## the reaction NHNH* → 2 NH* on Mo(321)
harmonic transition-state theory on optB88-vdW//rev-vdW-DF2 results
remark: the same calculation in rev-vdW-DF2 missed its lab check on barriers
log10 of the forward rate constant in s⁻¹ at 200 °C: 12.0
log10 of the forward rate constant in s⁻¹ at 300 °C: 12.2
log10 of the forward rate constant in s⁻¹ at 400 °C: 12.4
lg(k_rev/s⁻¹) at 300 °C, site-normalised, unit coverages: -9.4
common logarithm of the reaction probability per molecule striking the surface from the gas at 300 °C: 0.0

## reaction Ru(Me-amd)2* + O* → Ru(Me-amd)* + CH3NC(CH3)(O)NCH3* on Ru(0001), Me-amd: N,N'-dimethylacetamidinate
harmonic transition-state theory on r²SCAN+rVV10//rev-vdW-DF2 results
remark: the same calculation in rev-vdW-DF2 missed its lab check on barriers; the saddle is only one stage's, and another may be higher; the barrier may be too low, as DFT didn't follow the whole path; DFT didn't follow the whole path
base-10 logarithm of the per-site forward rate constant in s⁻¹ at 200 °C and unit coverages: -11.2
base-10 logarithm of the per-site forward rate constant in s⁻¹ at 300 °C and unit coverages: -6.8
base-10 logarithm of the per-site forward rate constant in s⁻¹ at 400 °C and unit coverages: -3.6
lg(k_rev/s⁻¹) at 300 °C, site-normalised, unit coverages: 4.4